DFT results

Within r2SCAN, rhombohedral Co3PtH2 (R-3m, no. 166) is found to have a cell volume per atom of 9 A^3/atom.
orthorhombic Rb4Sr3Bi(CO3)4SF3 (Pmm2, no. 25) was studied in rev-vdW-DF2, where its cell volume per atom equals 17 A^3/atom.